Simulation summary

With r2SCAN meta-GGA, we obtain for Ca₃PdIn₃Ge₂(10-10) surface in P-62m (18.9 Å film) a WF of 3.23 eV.
Calculations on a neutral Ta antisite on the Hf site (Ta_Hf) (3-fold site) in Hf₂Ta₂C₃ in R3m (28-atom cell, from the pure elements) with AM05 (remark: doubtful: it includes the strain energy of another functional's geometry) yield an E_form of 0.46 eV.
Calculations on Co₅Ge₃(10-11) surface in P6₃/mcm (7.4 Å film) with HSE06 hybrid DFT yield a WF of 4.25 eV.
Calculations on In incorporated on the Ge sublattice (In_Ge) (site 1 of 6) in SnGe₃Si in Cm (1 in 18) with SevenNet-l3i5 (machine-learned potential) yield a substitution energy of 0.52 eV.
Calculations on a neutral missing Ni atom (V_Ni) (site 3 of 4) in Hf₂PdNi₉ in P4/mmm (48-atom cell, from the pure elements) with SevenNet-l3i5 (machine-learned potential) yield an E_form of 1.67 eV.
Calculations on a 2D form of PbB₂O₃F₂ in P31m (1 layer) with r2SCAN+rVV10 yield a cleaving energy of 1.80 J m-2.
Calculations on the (100) surface of TaCo2Al5 in I4/mmm (3.9 Å film) with r2SCAN+rVV10 yield a WF of 4.53 eV.
With TASK, we obtain for a sheet of MoSeTe in Imm2 (1 layer) an E_vac − E_VBM of 5.00 eV.